DFT results

* Ba2InGa3Ge4 (space group P-4m2), substitutional Cd on the In site, 1-in-4 replacement: PET-MAD-S 1.6 (machine-learned potential) substitution energy -0.2 eV
* Ni6Zn2N (space group P4/mmm), substitutional In on the Zn site, 1-in-8 replacement: vdW-DF3-opt1 (remark: doubtful: it includes the strain energy of another functional's geometry) substitution energy 0.4 eV
* Mg8SiGe3 (space group Pm-3m), Bi substituting for Ge, 1 in 6: LAK (remark: doubtful: it includes the strain energy of another functional's geometry) substitution energy 1.2 eV
* Y3AlO (space group Pm-3m), substitutional Ta on the Y site, 1-in-24 replacement: LDA (remark: doubtful: it includes the strain energy of another functional's geometry) substitution energy 2.3 eV